{"formula": "ZnMg5O6", "case": "slab model of the (100) surface, ca. 13 Å thick, outermost magnesium exchanged for tin", "xc": "PBEsol", "electron affinity [eV]": 3.32}
{"formula": "LiBiCl4", "sg": "C2/m", "xc": "PBE+D3(BJ)", "remark": "doubtful", "hole mass (harmonic mean over directions) [m_e]": 1.808}
{"formula": "tetragonal Ga4Ti2Y", "sg": "I4/mmm", "case": "aluminum atom occupying a gallium lattice site (AlGa), sublattice concentration 1/16", "xc": "r2SCAN", "substitution energy [eV]": 0.20}
{"formula": "zinc-blende GaSb", "sg": "F-43m", "case": "(110) surface, 13.2 Å film", "xc": "LDA", "remark": "doubtful: it includes the strain energy of another functional's geometry", "surface energy [J/m²]": 0.66}
{"formula": "double perovskite OsLiBa2O6", "case": "strontium atom occupying a barium lattice site (SrBa), 25% Sr-doped", "xc": "PBEsol", "net spin moment of the cell [μB]": 0.000, "largest spin moment on one atom [μB]": 0.000}
{"formula": "(100)-oriented tetragonal VTiO4 surface", "sg": "P-42_1m", "case": "film thickness 6.8 Å", "xc": "r2SCAN", "remark": "doubtful: it includes the strain energy of another functional's geometry", "surface energy [J/m²]": 0.87}
{"formula": "monoclinic ordered W0.5Mo0.5Si2", "sg": "C2/m", "xc": "PET-MAD-S 1.6 (machine-learned potential)", "volume [Å³ per atom]": 13.3}
{"formula": "TaNbC2", "sg": "P-6m2", "case": "(11-20) surface, 4.5 Å film", "xc": "PBE", "density of states within about 0.2 eV of the Fermi level [states/eV per atom]": 0.581}
{"formula": "cubic Zr4CN3", "sg": "Pm-3m", "xc": "PBEsol", "density of states within about 0.4 eV of the Fermi level [states/eV per atom]": 0.285, "energy of mixing from ZrN and ZrC in the Fm-3m structure [meV/atom]": -33.54}
{"formula": "(11-20)-oriented rhombohedral sodium bismuth disulfide surface", "sg": "R-3m", "case": "film thickness 8.0 Å", "xc": "PBE+D3(BJ)", "remark": "doubtful: it includes the strain energy of another functional's geometry", "surface energy [J/m²]": 0.62}
{"formula": "ZrTi2N3", "sg": "I4/mmm", "case": "(110) surface, 6.5 Å film", "xc": "LDA", "work function [eV]": 3.06}
{"formula": "rhombohedral AlInAsSb", "sg": "R3m", "case": "neutral indium antisite on the arsenic site (InAs), pure-element reservoirs, 28-atom supercell", "xc": "PBE+D3", "remark": "doubtful: it includes the strain energy of another functional's geometry", "defect formation energy [eV]": 2.23}
{"formula": "ordered Ga0.6Al0.4Sb", "case": "slab model of the (11-20) surface, approximately 9 Å thick, {110} in cubic notation, with arsenic replacing the outermost antimony", "xc": "PBE", "ionization potential [eV]": 4.83}
{"formula": "monoclinic NiCo2Ir", "sg": "P2_1/m", "xc": "PBE", "lattice constant a [Å]": 5.140, "lattice constant b [Å]": 2.612, "lattice constant c [Å]": 7.140, "density [g/cm³]": 12.78, "mean distance to the nearest neighbour [Å]": 2.495, "β of the conventional cell [°]": 90.34}
{"formula": "(11-20)-oriented trigonal Al2InAsSb2 surface", "sg": "P3m1", "case": "film thickness 8.7 Å", "xc": "PBE", "theoretical smallest direct gap [eV]": 1.181}
{"formula": "cubic Cu2Co", "sg": "Fm-3m", "xc": "MEAM (force field)", "bulk modulus [GPa]": 104}